the study of a defect in HSE06 (with r2SCAN+rVV10's lattice and size correction) predicts that the Zn interstitial in GaInCu2Te2Se2 (C2) has a depth of the defect donor level from the conduction band edge (HSE06 hybrid functional) of 0.37 eV and a HSE06 depth of the defect's deepest level from the nearer band edge of 0.37 eV.

the study of a defect in HSE06 (with r2SCAN's lattice and size correction) predicts that substitutional Ti on the Mg site in α-magnesium orthogermanate has a depth of the defect donor level from the conduction band edge (HSE06 hybrid functional) of 0.51 eV, a defect acceptor charge transition level (CTL) relative to EV from the HSE06 hybrid functional of 5.02 eV and a HSE06 depth of the defect's deepest level from the nearer band edge of 2.67 eV.

the study of a defect in HSE06 (with r2SCAN's lattice and size correction) predicts that interstitial N in MgHgSi2P4 (I-4) has a depth of the defect donor level from the conduction band edge (HSE06 hybrid functional) of 1.53 eV, a defect acceptor charge transition level (CTL) relative to EV from the HSE06 hybrid functional of 1.15 eV and a HSE06 depth of the defect's deepest level from the nearer band edge of 1.05 eV.

the study of a defect in HSE06 (in r2SCAN+rVV10's lattice) predicts that the Au interstitial in PrCsSe2 (R-3m) (remark: 4f levels left out) has a depth of the defect donor level from the conduction band edge (HSE06 hybrid functional) of 0.33 eV, a defect acceptor charge transition level (CTL) relative to EV from the HSE06 hybrid functional of 2.29 eV and a HSE06 depth of the defect's deepest level from the nearer band edge of 0.33 eV.

the study of a defect in HSE06 (with r2SCAN's lattice and size correction) gives substitutional Ga on the Sr site in α-SrGeP2O8 a depth of the defect donor level from the conduction band edge (HSE06 hybrid functional) of 3.64 eV, a defect acceptor charge transition level (CTL) relative to EV from the HSE06 hybrid functional of 3.11 eV and a HSE06 depth of the defect's deepest level from the nearer band edge of 3.11 eV.

the study of a defect in HSE06 (with r2SCAN's lattice and size correction) gives substitutional Ge on the Bi site in bismuth oxysulfide (Pnnm) a depth of the defect donor level from the conduction band edge (HSE06 hybrid functional) of 0.23 eV, a defect acceptor charge transition level (CTL) relative to EV from the HSE06 hybrid functional of 1.42 eV and a HSE06 depth of the defect's deepest level from the nearer band edge of 0.53 eV.

the study of a defect in HSE06 (with r2SCAN's lattice and size correction) gives Mo on Sn's site in rutile SnO2 (P42/mnm) a depth of the defect donor level from the conduction band edge (HSE06 hybrid functional) of 0.18 eV and a HSE06 depth of the defect's deepest level from the nearer band edge of 1.14 eV.

a hydrogen-like model (on r2SCAN+rVV10's band mass) predicts that substitutional Y on the Sr site in Sr3SiO (Pnma) (remark: a hydrogen-like estimate) has a depth of the defect donor level from the conduction band edge (HSE06 hybrid functional) of 0.00 eV and a HSE06 depth of the defect's deepest level from the nearer band edge of 0.00 eV.

the study of a defect in HSE06 (with r2SCAN's lattice and size correction) predicts that substitutional Bi on the Hf site in CaHfB2O6 (R-3) has a depth of the defect donor level from the conduction band edge (HSE06 hybrid functional) of 4.74 eV, a defect acceptor charge transition level (CTL) relative to EV from the HSE06 hybrid functional of 2.27 eV and a HSE06 depth of the defect's deepest level from the nearer band edge of 2.27 eV.

a hydrogen-like model (on r2SCAN's band mass) predicts that the H interstitial in monoclinic palladium diselenide (remark: a hydrogen-like estimate) has a depth of the defect donor level from the conduction band edge (HSE06 hybrid functional) of 0.01 eV and a HSE06 depth of the defect's deepest level from the nearer band edge of 0.01 eV.

the study of a defect in HSE06 (with r2SCAN+rVV10's lattice and size correction) gives substitutional F on the Se site in AlGaSe3 (Cc) a depth of the defect donor level from the conduction band edge (HSE06 hybrid functional) of 1.01 eV, a defect acceptor charge transition level (CTL) relative to EV from the HSE06 hybrid functional of 1.52 eV and a HSE06 depth of the defect's deepest level from the nearer band edge of 1.01 eV.

the study of a defect in HSE06 (with r2SCAN+rVV10's lattice and size correction) gives substitutional La on the Sb site in Bi3SbTe6 (P2_1/m) a depth of the defect donor level from the conduction band edge (HSE06 hybrid functional) of 0.74 eV and a HSE06 depth of the defect's deepest level from the nearer band edge of 0.22 eV.

the study of a defect in HSE06 (with r2SCAN's lattice and size correction) predicts that substitutional Se on the P site in SnCd2SiP4 (I-4) has a depth of the defect donor level from the conduction band edge (HSE06 hybrid functional) of 0.07 eV, a defect acceptor charge transition level (CTL) relative to EV from the HSE06 hybrid functional of 1.90 eV and a HSE06 depth of the defect's deepest level from the nearer band edge of 0.07 eV.

the study of a defect in HSE06 (in r2SCAN's lattice) predicts that interstitial Cu in BaSm5Al3Si9ON20 (P1) (remark: 4f levels left out) has a depth of the defect donor level from the conduction band edge (HSE06 hybrid functional) of 1.30 eV, a defect acceptor charge transition level (CTL) relative to EV from the HSE06 hybrid functional of 2.80 eV and a HSE06 depth of the defect's deepest level from the nearer band edge of 1.30 eV.

the study of a defect in HSE06 (with r2SCAN's lattice and size correction) gives substitutional vanadium on the Mg site in wolframite-type magnesium molybdate (P2/c) a depth of the defect donor level from the conduction band edge (HSE06 hybrid functional) of 0.70 eV, a defect acceptor charge transition level (CTL) relative to EV from the HSE06 hybrid functional of 3.79 eV and a HSE06 depth of the defect's deepest level from the nearer band edge of 2.01 eV.

the study of a defect in HSE06 (with r2SCAN's lattice and size correction) predicts that substitutional Co on the Mg site in anti-bixbyite magnesium nitride has a depth of the defect donor level from the conduction band edge (HSE06 hybrid functional) of 1.79 eV and a HSE06 depth of the defect's deepest level from the nearer band edge of 0.95 eV.

the study of a defect in HSE06 (on r2SCAN+rVV10's structures) predicts that a missing O atom in HfBa2O4 (I4/mmm) has a depth of the defect donor level from the conduction band edge (HSE06 hybrid functional) of 0.75 eV and a HSE06 depth of the defect's deepest level from the nearer band edge of 2.01 eV.

the study of a defect in HSE06 (with r2SCAN's lattice and size correction) gives substitutional Bi on the Zr site in monoclinic zirconium dioxide a depth of the defect donor level from the conduction band edge (HSE06 hybrid functional) of 3.36 eV, a defect acceptor charge transition level (CTL) relative to EV from the HSE06 hybrid functional of 1.90 eV and a HSE06 depth of the defect's deepest level from the nearer band edge of 1.90 eV.

a hydrogen-like model (on r2SCAN+rVV10's band mass) gives substitutional Br on the As site in GaInAsP (R3m) (remark: a hydrogen-like estimate) a depth of the defect donor level from the conduction band edge (HSE06 hybrid functional) of 0.01 eV and a HSE06 depth of the defect's deepest level from the nearer band edge of 0.03 eV.

the study of a defect in HSE06 (with r2SCAN's lattice and size correction) predicts that the S interstitial in Ti3Sc4O12 (P-1) has a depth of the defect donor level from the conduction band edge (HSE06 hybrid functional) of 1.65 eV, a defect acceptor charge transition level (CTL) relative to EV from the HSE06 hybrid functional of 3.32 eV and a HSE06 depth of the defect's deepest level from the nearer band edge of 1.65 eV.

a hydrogen-like model (on r2SCAN+rVV10's band mass) predicts that substitutional Sc on the Cd site in SnCd2SiAs4 (I-4) (remark: a hydrogen-like estimate) has a depth of the defect donor level from the conduction band edge (HSE06 hybrid functional) of 0.00 eV and a HSE06 depth of the defect's deepest level from the nearer band edge of 0.00 eV.

the study of a defect in HSE06 (with r2SCAN's lattice and size correction) predicts that Nb on Ge's site in ZnAl2GeN4 (I-42m) has a depth of the defect donor level from the conduction band edge (HSE06 hybrid functional) of 0.82 eV and a HSE06 depth of the defect's deepest level from the nearer band edge of 0.82 eV.

the study of a defect in HSE06 (with r2SCAN's lattice and size correction) gives As on Zn's site in ZnIn2SnP4 (I-42m) a depth of the defect donor level from the conduction band edge (HSE06 hybrid functional) of 0.11 eV and a HSE06 depth of the defect's deepest level from the nearer band edge of 0.39 eV.

the study of a defect in HSE06 (with r2SCAN's lattice and size correction) predicts that the N interstitial in tetragonal cadmium diphosphide has a depth of the defect donor level from the conduction band edge (HSE06 hybrid functional) of 1.41 eV, a defect acceptor charge transition level (CTL) relative to EV from the HSE06 hybrid functional of 1.07 eV and a HSE06 depth of the defect's deepest level from the nearer band edge of 1.07 eV.

the study of a defect in HSE06 (with r2SCAN's lattice and size correction) gives substitutional Mo on the Sc site in pyrochlore scandium pyrogermanate a depth of the defect donor level from the conduction band edge (HSE06 hybrid functional) of 1.84 eV, a defect acceptor charge transition level (CTL) relative to EV from the HSE06 hybrid functional of 4.42 eV and a HSE06 depth of the defect's deepest level from the nearer band edge of 1.84 eV.

the study of a defect in HSE06 (with r2SCAN's lattice and size correction) gives substitutional Mo on the Hf site in m-hafnia a depth of the defect donor level from the conduction band edge (HSE06 hybrid functional) of 3.19 eV, a defect acceptor charge transition level (CTL) relative to EV from the HSE06 hybrid functional of 3.85 eV and a HSE06 depth of the defect's deepest level from the nearer band edge of 2.52 eV.

the study of a defect in HSE06 (on r2SCAN's structures) predicts that substitutional Cl on the O site in ordered Hf0.25Zr0.75O2 (P1) has a depth of the defect donor level from the conduction band edge (HSE06 hybrid functional) of 0.53 eV, a defect acceptor charge transition level (CTL) relative to EV from the HSE06 hybrid functional of 5.07 eV and a HSE06 depth of the defect's deepest level from the nearer band edge of 0.53 eV.

the study of a defect in HSE06 (in r2SCAN's lattice) gives substitutional Mn on the Zn site in zinc silicate phase III a depth of the defect donor level from the conduction band edge (HSE06 hybrid functional) of 3.45 eV and a HSE06 depth of the defect's deepest level from the nearer band edge of 1.25 eV.

the study of a defect in HSE06 (with r2SCAN's lattice and size correction) gives substitutional Ti on the Bi site in Ta3Bi7O18 (P1) a depth of the defect donor level from the conduction band edge (HSE06 hybrid functional) of 0.97 eV, a defect acceptor charge transition level (CTL) relative to EV from the HSE06 hybrid functional of 3.30 eV and a HSE06 depth of the defect's deepest level from the nearer band edge of 0.97 eV.

a hydrogen-like model (on r2SCAN+rVV10's band mass) predicts that a Ge antisite on the Cu site in ZnCu2GeTe3S (Cm) (remark: a hydrogen-like estimate) has a depth of the defect donor level from the conduction band edge (HSE06 hybrid functional) of 0.02 eV and a HSE06 depth of the defect's deepest level from the nearer band edge of 0.02 eV.

the study of a defect in HSE06 (in r2SCAN's lattice) predicts that the Ni interstitial in Ti3Zr5Pb8O24 (Pm) has a depth of the defect donor level from the conduction band edge (HSE06 hybrid functional) of 0.08 eV and a HSE06 depth of the defect's deepest level from the nearer band edge of 1.61 eV.

the study of a defect in HSE06 (with r2SCAN's lattice and size correction) predicts that substitutional O on the C site in 4H-silicon carbide has a depth of the defect donor level from the conduction band edge (HSE06 hybrid functional) of 0.62 eV and a HSE06 depth of the defect's deepest level from the nearer band edge of 1.03 eV.